[DFT-PBEsol] zircon-type hafnium silicate, at p = 3 GPa: relative change in volume ΔV/V_0 = -1.262 %
[PET-OMAD-S (machine-learned potential)] tetragonal GaAl3As4 (P-4m2): Hill-averaged shear modulus G_H = 36.53 GPa, VRH-averaged elastic modulus E = 92.62 GPa, single-crystal elastic constant C11 = 123.2 GPa, single-crystal elastic constant C12 = 25.92 GPa, single-crystal elastic constant C13 = 50.28 GPa, single-crystal elastic constant C33 = 98.48 GPa
[DFT-PBEsol] orthorhombic TaW3 (Cmmm) (remark: without LO-TO splitting): ω_max(Γ) = 212 1/cm
[DFT (LDA)] tetragonal InBN2 (P-4m2) (remark: doubtful): static relative permittivity = 17